BaOs2O6 in P-31m, no. 162 / BEEF-vdW / formation energy: -1.49 eV per atom
Ca2OTe in P4/nmm, no. 129 / PET-OMat-S (machine-learned potential) / elastic constant C11: 70.36 GPa / elastic constant C12: 81.19 GPa / elastic constant C13: 18.30 GPa / elastic constant C33: 90.05 GPa / elastic constant C44: 18.81 GPa